DFT results

When BP (F-43m) is measured, the electron mass is 0.67 m_e (zincblende, 300 K). Within DFT-LDA, zincblende BP (No. 216) is found to have a mean electron effective mass of 0.31 m_e.